Simulation summary

crystal & space group & system & theory & remark & result \\
\hline
bare (110) face of tungsten & - & reaction [C4H12NSi]* + Mo(NtBu)2(NMe2)2 → NMe2* + [C4H12NSi]Mo(NtBu)2(NMe2)* (Mo(NtBu)2(NMe2)2 = bis(tert-butylimido)bis(dimethylamido)molybdenum) at a full inhibitor layer of bis(dimethylamino)dimethylsilane (bound by SiMe2(NMe2)2 → SiC4H12N* + C2H6N*; 1.3 per nm²), 1.48 nm² periodic slab, gas held at 10 Pa & transition-state theory on rev-vdW-DF2//r2SCAN+rVV10 & not checked against measurements; a higher saddle may lie on the way; with estimated vibrations & log10 of the rate constant of the reaction from the adsorbed state in s⁻¹ (250 °C) -23.3 \\
quartz-type germanium dioxide & - & interstitial Mg (Mg_i), each chemical potential set to the energy per atom of the pure element & r2SCAN with HSE06 band edges & a lower state may be missing; not checked against measurements & formation energy with Fermi level in mid gap -3.80 eV; most stable charge with Fermi level in mid gap 2 e \\
electron-induced dipolar dissociation of gaseous CrO2F into O⁻ and CrOF⁺ & - & - & PBE0-D3(BJ)//ωB97X-D3(BJ) & not checked against measurements & thermochemical threshold energy at 0 K 12.31 eV \\
a free-standing (001) film of 6 cation layers cut from polar orthorhombic (Pca21) HfO2 & - & polar axis c, 1×2 cell, with 2 × (OH⁻ added on the positive face and H⁺ added on the negative face), doped with 1 Ca for Hf and 1 O vacancy per 52 Å² cell, dopants in the outermost cation layer at the polarization's positive face & LDA on r2SCAN+rVV10 geometries & not checked against measurements & solution energy (taking up rock-salt CaO and giving off monoclinic HfO2) -0.534 eV per Ca \\
gallium phosphide & F-43m, No. 216 & P vacancy at an APB lying on the (110) plane, after in-plane sliding from the ideal configuration, defect charge +1, with respect to the same defect in the bulk & PBEsol on rescaled r2SCAN geometries (VASP) & not checked against measurements; the reference site may not be converged & site energy (1.0 Å from the fault's middle, beside 1 P and 3 Ga) -0.661 eV; site energy (2.9 Å from the fault's middle, beside 4 Ga) -0.374 eV \\
the transition state for diffusion of N into the Al/Ir-terminated IrAl(110) surface & - & 2.0 N atoms/nm², between its most stable site on the surface and that up to 2.15 Å deep & rev-vdW-DF2 & - & height of N above the clean surface's top atoms -0.54 Å; distance from N to the nearest Al 1.83 Å; distance from N to the nearest Ir 2.04 Å; Bader charge of N -1.41 e \\
organosilica glass (SiCOH) with Si:CH3 = 3:1 (model composition Si30C10O55H30) & - & one N2 molecule, energetically preferred site in one glass model, centered 2.81 Å from the nearest atom of the unperturbed network, closest approach N–H at 2.88 Å, guest at rest & r2SCAN+rVV10 & the glass is a bond-switching model & Bader charge of the molecule 0.00 e; bond length in the molecule 1.112 Å; largest displacement of an atom of the glass 0.17 Å; strain energy of the glass 0.00 eV \\
amorphous In-Ga-Zn oxide (In:Ga:Zn = 10:1:1) & - & O atom (neighbours In at 2.08 Å (which has 4 O), Zn at 2.09 Å (5 O), In at 2.11 Å (5 O), In at 2.52 Å (6 O)), defect-free, quenched sample 3, 1 eV broadening, energy scale calibrated to ZnO's measured peak & r2SCAN with half a core hole & such values missed their lab check; a learned potential made the glass & onset of the O K-edge absorption (where the cross-section reaches 0.25 Mb) 531.09 eV; centroid of the O K-edge absorption (over 528 to 548 eV) 538.28 eV; peak energy of the O K-edge absorption (1st of 4 peaks) 533.1 eV; peak energy of the O K-edge absorption (2nd of 4 peaks) 536.3 eV; peak energy of the O K-edge absorption (3rd of 4 peaks) 543.2 eV; peak energy of the O K-edge absorption (4th of 4 peaks) 547.3 eV \\
adsorbate-free Si0.75Ge0.25(001)-(2×1) with its in-plane lattice constrained to that of Si (−1.0%) & - & reaction AsH3(g) → AsH2* + H* (dissociative adsorption) at the two atoms of one dimer (bare Ge and bare Ge), A = 2.36 nm² per surface cell & transition-state theory on r2SCAN+rVV10 & this method missed its lab check on barriers; one random arrangement of the alloy; the adsorbed state is at another site & log10 of the rate constant of crossing the barrier in s⁻¹ (from the adsorbed state, 400 °C) 6.8; log10 of the rate constant of crossing the barrier in s⁻¹ (from the adsorbed state, 600 °C) 8.1; log10 of the rate constant of crossing the barrier in s⁻¹ (from the adsorbed state, 800 °C) 9.0; log10 of the rate constant of crossing the barrier in s⁻¹ (from the adsorbed state, 1000 °C) 9.5 \\
DB_As (back bonds to 2 Ga + 1 Al) near the Al2O3/GaAs interface on the As-terminated (001) face of GaAs & - & 1.0 Å into the GaAs from interface 2, the lower As-terminated (001) face of GaAs against Al2O3, total charge 0, reaction: As-H → bare As + H in a nearby bond & RPBE + transition-state theory with a kT/h prefactor & one path at one site in one model; the bonds that change differ from those named; not checked against measurements & log10 of the zero-point-corrected forward rate per second (at 125 °C) -5.7; log10 of the zero-point-corrected forward rate per second (at 400 °C) 2.1 \\
rhodium silicide(201) & Pnma, No. 62 & outer planes as cut: Rh/Rh/Si/Si at depths of 0.0/0.2/0.3/1.2 Å, axes: 5.6 × 3.1 × 6.4 Å & rev-vdW-DF2 & not checked against measurements & work function 4.6 eV \\
bare (110) face of molybdenum & - & reaction Si(nPr)(OMe)3 → Si(nPr)(OMe)2* + OMe* (Si(nPr)(OMe)3 = trimethoxy(propyl)silane), A = 1.12 nm² per cell & optB88-vdW//r2SCAN+rVV10 & r2SCAN+rVV10 missed its lab check on barriers; a lower path may exist & transition-state energy (relative to the separated reactants) -1.97 eV; largest barrier from a minimum on the path itself 0.04 eV \\